formula; space group; theory; bulk modulus K [GPa]
tetragonal intermetallic SrNi₂Ga₂; I4/mmm; r²SCAN; 61
rhombohedral actinium osmium oxide Ac₆OsO₁₂; R-3; r²SCAN; 116